According to DFT (r2SCAN), an As dangling bond (backed by one As, one Ga and one In) near the interface of Al2O3 on As-terminated In0.5Ga0.5As(001) (1.4 Å into the In0.5Ga0.5As from interface 2, the lower As-terminated (001) face of In0.5Ga0.5As against Al2O3, total charge 0, reaction: As-H → bare As + H in a nearby bond) (remark: one path at one site in one model; the bonds that change differ from those named; not checked against measurements) has an energy of the transition state relative to the neutral passivated site alone of 0.86 eV and an energy of the final state relative to the neutral passivated site alone of -0.49 eV.